NaDySe2 in R-3m, point defect Zr_{Dy}; r²SCAN+rVV10 with HSE06 band edges (remark: further charges may be stable); 0–0 transition energy for hole capture starting from charge state 0 1.92 eV; structural relaxation energy after a defect of charge 0 captures a hole 0.36 eV; mean phonon energy ħω for hole capture at q = 0 22 meV; lower bound on the Huang–Rhys factor S for hole capture in charge state 0 16.6; classical barrier height Eb for nonradiative h⁺ capture at q = 0 1.68 eV; luminescence peak if a centre of charge 0 captures a hole radiatively 1.56 eV
alpha-quartz SiO2, (As_{Si}–Ga_{Si}) defect complex; r2SCAN; complex binding energy for As_{Si}^{•} + Ga_{Si}^{×} → (As_{Si}–Ga_{Si})^{•} (energy released on pairing) 0.54 eV; complex binding energy for As_{Si}^{•} + Ga_{Si}′ → (As_{Si}–Ga_{Si})^{×} (energy released on pairing) 1.37 eV; complex binding energy for As_{Si}′ + Ga_{Si}′ → (As_{Si}–Ga_{Si})′′ (energy released on pairing) -0.82 eV
Ca4Rh3H12(110) surface in Im-3m, top layer 2 H, then Ca2Rh2H2; r2SCAN; work function φ 3.84 eV
Sc4TiN5(101) surface in I4/mmm, top layer a half-occupied layer of Sc, then N and Ti; r2SCAN; work function φ 3.36 eV